First-principles data

crystal; symmetry; functional; average volume per atom [Å^3/atom]
CuZnO2; P4mm; r2SCAN+rVV10; 11